Crystal & Space group & System & Theory & ⁶⁹Ga nuclear quadrupole coupling eQV_zz/h [MHz] & Voronoi spin population of the atom [electrons] \\
\hline
hexagonal gallium nitride & - & lithium on the gallium site paired with iron on the gallium site, charge -2, spin 5/2, about Cs symmetry, nucleus: Ga with 4 N at 1.93 to 1.96 Å, 3.18 Å from the atom with the most spin, mean of 2 alike & PBEsol on HSE06 geometries & -6.09 & 0.013 \\
β-gallium oxide & C2/m, #12 & titanium on the gallium site paired with calcium on the gallium site, charge +1, spin 1/2, on the Ga site with 6 O at a mean 2.00 Å and the Ga site with 6 O at a mean 2.00 Å, about C1 symmetry, nucleus: Ga with 6 O at 1.93 to 2.07 Å, 2.07 Å from the atom with the most spin & PBEsol on HSE06 geometries & 10.3 & -0.004 \\